First-principles data

When the band of the bend of CH bonded to two C and Pt (mixed with the C-C stretch of CH bonded to two C and Pt; the 3rd highest in wavenumber of 5 such; 3 modes per cell) at the reacting site after the step Pt(MeCp)Me3 → C9H15Pt* + H* (Pt(MeCp)Me3 dissociates at a C-H bond of the ring's methyl) on Ru(0001), with a quarter layer of O in hcp hollows (2×2) (1.0 nm² cell) is calculated with DFT (PBEsol) (remark: such values missed their lab check in r2SCAN+rVV10; the product may have lower forms), the harmonic wavenumber (intensity-weighted mean) is 1021 cm-1. We ran PBEsol ΔSCF on r2SCAN+rVV10 geometries on a C atom (in a molecule with no bond to the surface; bonded to H, 2 C and Ir; C-C 1.43 to 1.52 Å, C-Ir 2.12 Å; one of 4 alike) of intact adsorbed (1,5-cyclooctadiene)(ethylcyclopentadienyl)iridium on (101) surface of α-cristobalite SiO2 with a single-silanol density of 4.9 nm⁻² (coverage 0.61 per nm²) (remark: not checked against measurements) and found that its core-level C 1s binding-energy shift (relative to C bonded to H, 2 C and Ir in gaseous Ir(EtCp)(cod), a mean over 4 such atoms) is 0.12 eV. We ran LAK on r2SCAN geometries on an O atom (neighbours Ga at 1.87 Å (which has 3 O), Zn at 1.95 Å (4 O), Zn at 1.95 Å (4 O); 3.22 Å from the defect) at an O vacancy with one H 2.5 Å away (charge 0; as H on metal; the missing O was bonded to 1 In, 1 Ga and 2 Zn; the metals nearest to the vacant site are Ga at 1.8 Å, Zn at 2.1 Å, In at 2.4 Å, Zn at 2.5 Å and Ga at 3.3 Å) in amorphous In-Ga-Zn oxide (In:Ga:Zn = 1:1:4) (remark: not checked against measurements; a learned potential made the glass; this form is never the stable one in HSE06) and found that its isotropic ¹⁷O hyperfine coupling is -50.5 MHz, its principal ¹⁷O hyperfine value (smallest in size) is -37.4 MHz, its principal ¹⁷O hyperfine value (middle in size) is -37.7 MHz and its principal ¹⁷O hyperfine value (largest in size) is -76.3 MHz. When C at an interstitial site near the interface between (1-100)-oriented 4H-SiC and its SiO2 overlayer (0.6 Å into the amorphous SiO2 from interface 2, bonded to 1 O + 1 Si at charge +2, bonded to 3 Si at charge -2) is calculated with HSE06 hybrid DFT (remark: one site in one model; this method missed its lab check), the vertical level above valence band of 4H-SiC (charge +1 to 0) is 1.41 eV, the relaxation energy after the vertical transition (charge +1 to 0) is 0.68 eV, the vertical level above valence band of 4H-SiC (charge 0 to +1) is 0.12 eV, the relaxation energy after the vertical transition (charge 0 to +1) is 0.60 eV and the mass-weighted displacement ΔQ between the charge states (+1/0) is 1.1 amu^½ Å. When O-deficient La-doped monoclinic Hf0.5Zr0.5O2 (P21/c), 6.25% of cations replaced by La, 1.56% of O sites vacant to balance the dopant and 3.12% more vacant and uncompensated (stress-free, one quasi-random Hf15Zr15La2O61 cell) is calculated with HSE06 on r2SCAN+rVV10 geometries (remark: not checked against measurements), the highest filled level relative to the polar Pca21 phase's (aligned at the anions) is 0.06 eV and the lowest empty level relative to the polar Pca21 phase's (aligned at the anions) is 0.16 eV. We ran B3LYP-D4/C-PCM on the first transition state in the aqueous cleavage of the Si-Si bond of SiH(OH)2-SiH3 (a cluster model of silicon) by NH2O⁻ (3 further explicit waters, etchant at 1 mol/L, associative path; at this point: Si-O forms) and found that its Si-Si distance (bond to the leaving group) is 2.338 Å, its magnitude of the imaginary frequency is 47 cm-1, its Si-O distance (forming bond) is 2.482 Å and its angle between the forming bond and the bond to the leaving group is 73 degrees. We ran r2SCAN meta-GGA on an O atom (bonded to 2 In and 1 Ga; 3.77 Å from the defect) at interstitial H (charge -1; as H on metal; nearest metals Ga at 1.5 Å, Ga at 1.7 Å, Ga at 2.9 Å, In at 3.0 Å and In at 3.3 Å) in In-Ga-O in the amorphous phase (In:Ga at. ratio 1:1) (remark: not checked against measurements; a learned potential made the glass; usually not the lowest form at this charge; without the cell's charged background, about 0.2 eV higher per unit of positive charge; with the core hole its sign may differ) and found that its initial-state O 1s binding-energy shift (relative to its element's mean in the defect-free film) is 0.08 eV and its initial-state O 1s binding-energy shift (relative to the same atom without the defect) is 0.00 eV. When a complex of an Y-for-Al substitution and a Mg-for-Al substitution in corundum (aluminium oxide) (charge 0, spin 1/2, about C1 symmetry, nucleus: Al with 6 O at 1.85 to 1.98 Å, 1.87 Å from the atom with the most spin) is calculated with HSE06 hybrid DFT (remark: the isotropic part lacks core polarization), the isotropic ²⁷Al hyperfine coupling a is -15.9 MHz and the axial ²⁷Al hyperfine coupling b (A∥ = a + 2b) is 0.84 MHz. When Ni in an interstitial position in monoclinic hafnium dioxide (net spin 1 μB at charge +1 and 0 μB at charge 0) is calculated with DD-r2SCAN (remark: a lower electronic state was found; other motions may carry the capture; one vibration describes it poorly; the host also self-traps holes; such barriers missed their lab check, and real ones can be far lower), the Marcus capture barrier (hole capture at charge 0) is 1.44 eV. When gas-phase ligand exchange between NbF5 and GeH4 to form NbHF4 and GeH3F is calculated with ωB97X-D3(BJ), the Nb-H distance (new bond in the first product) is 1.73 Å, the Nb-H Mayer bond order (new bond in the first product) is 0.96, the Hirshfeld charge on the Nb in the first product is 1.05 e, the Ge-F distance (new bond in the second product) is 1.75 Å, the Ge-F Mayer bond order (new bond in the second product) is 0.92 and the Hirshfeld charge on the Ge in the second product is 0.41 e. We ran r2SCAN ΔSCF on an O atom (of a hydroxyl; neighbours Ga at 1.88 Å (which has 4 O), Ga at 1.95 Å (5 O); H at 1.011 Å; 1.01 Å from the defect) at interstitial H (charge +1; as a hydroxyl; nearest metals Ga at 2.3 Å, Ga at 2.5 Å, Ga at 2.5 Å, Ga at 2.9 Å and Zn at 3.0 Å) in amorphous phase of In-Ga-Zn-O with 2:3:1 cation stoichiometry (remark: a learned potential made the glass; includes a lasting rearrangement of the glass; without the cell's charged background, about 0.2 eV higher per unit of positive charge) and found that its core-level O 1s binding-energy shift (relative to its element's mean in the defect-free film) is 1.14 eV. We ran HSE06 hybrid DFT on free-standing Janus MoSSe ML (2H) containing Te at one Se site and found that its most stable charge with Fermi level in mid gap is 0.00 e and its only stable charge is 0.00 e. We ran RPBE on r2SCAN+rVV10 geometries on lone Nb atom on a free-standing 1H-MoS2 sheet, one layer thick, with Re substituting for one Mo (remark: not checked against measurements; assumes that the spin changes freely) and found that its barrier to pass through the sheet from where it lands is 1.71 eV. When Ti on Al's site next to interstitial H in wurtzite AlN (P63mc) (charge -1, spin 1/2, about Cs symmetry) is calculated with HSE06 hybrid DFT, the net spin on all the Al atoms is 0.04 electrons, the net spin on all the H atoms is 0.04 electrons, the net spin on all the N atoms is 0.08 electrons and the net spin on all the Ti atoms is 0.84 electrons. We ran RPBE on r2SCAN geometries on Sb in an interstitial position in pentatitanium trisilicide (Ti5Si3) (P63/mcm, hexagonal) (remark: not checked against measurements; it pushes an atom of Si off its site) and found that its solution energy (against bulk Sb) is 0.65 eV. We ran RPBE on rescaled r2SCAN geometries on interstitial C (C(i)) diffusion in diniobium nitride (Nb2N) (P-31m, trigonal) (at rest C takes a site of N and pushes that atom out) (remark: not checked against measurements; the lowest interstitial has a host atom off its site, which may take a high barrier to reach; in the undisturbed crystal it would dissolve less, bind to vacancies more strongly and perhaps move faster; reaching this path from the most stable site may cost more) and found that its migration barrier for diffusion in three dimensions (without zero-point energy) is 3.28 eV and its migration barrier for diffusion in three dimensions (with zero-point energy from r2SCAN) is 3.23 eV.